1. monoclinic Gd$_{4}$TiO$_{4}$Se$_{4}$ (space group C2/m): DFT-r2SCAN effective mass of electrons along the crystallographic b axis 0.24 m_e, electron effective mass m* along a direction tilted 10° from the reciprocal axis a* 3.1 m_e, electron effective mass m$_{e}$* at 10° from c 25 m_e